Computed values

r2SCAN run on Sr3SmRhO6 (space group R-3c) finished: E(VB) − E(VB−1) = 0.00 eV